First-principles data

According to r²SCAN, LiTlO2 [I41/amd] has a mean on site force constant (Li) of 25 N/m, a mean on site force constant (Tl) of 229 N/m and a mean on site force constant (O) of 109 N/m. At the r²SCAN level, Ba₂CuTeO₆ [I4/mmm] shows a mean on site force constant (Ba) of 115 N/m, a mean on site force constant (Cu) of 146 N/m, a mean on site force constant (Te) of 662 N/m and a mean on site force constant (O) of 166 N/m. According to r²SCAN+rVV10, CuC2N3 [Cmcm] has a mean on site force constant (Cu) of 184 N/m, a mean on site force constant (C) of 946 N/m and a mean on site force constant (N) of 670 N/m. According to r²SCAN+U, MnTi(PO₄)₂ [P2₁/m] has a mean on site force constant (Mn) of 151 N/m, a mean on site force constant (Ti) of 396 N/m, a mean on site force constant (P) of 986 N/m and a mean on site force constant (O) of 345 N/m. According to r²SCAN+rVV10, KPrSiS₄ [P2₁] has a mean on site force constant (K) of 25 N/m, a mean on site force constant (Pr) of 130 N/m, a mean on site force constant (Si) of 325 N/m and a mean on site force constant (S) of 139 N/m. According to r²SCAN+rVV10, monoclinic niobium ditelluride has a mean on site force constant (Nb) of 180 N/m and a mean on site force constant (Te) of 129 N/m. At the r²SCAN+rVV10 level, Cu₂BeSnTe₄ [I4̄] shows a mean on site force constant (Cu) of 70 N/m, a mean on site force constant (Be) of 93 N/m, a mean on site force constant (Sn) of 150 N/m and a mean on site force constant (Te) of 128 N/m. At the r²SCAN level, YCoC [P4₂/mmc] shows a mean on site force constant (Y) of 150 N/m, a mean on site force constant (Co) of 214 N/m and a mean on site force constant (C) of 262 N/m. At the r²SCAN+rVV10 level, MgMn₃Te₄ [P4̄m2] shows a mean on site force constant (Mg) of 82 N/m, a mean on site force constant (Mn) of 90 N/m and a mean on site force constant (Te) of 101 N/m. At the r²SCAN level, NbSn₂ [Fddd] shows a mean on site force constant (Nb) of 193 N/m and a mean on site force constant (Sn) of 91 N/m. At the r²SCAN+U level, Ca₅Mn₄O₉ [Cm] shows a mean on site force constant (Ca) of 171 N/m, a mean on site force constant (Mn) of 105 N/m and a mean on site force constant (O) of 124 N/m. According to r²SCAN, Cu₂F₅ [C2/c] has a mean on site force constant (Cu) of 285 N/m and a mean on site force constant (F) of 119 N/m.